Computed values

WNb2S4Se2 in P3m1, #156 was studied in GFN1-xTB (tight binding) (remark: doubtful: it relaxed to a cell whose proportions differ from the given one's by over 8%), where its mean density of states in a window of roughly ±0.2 eV centred on E_F equals 1.004 states/eV per atom.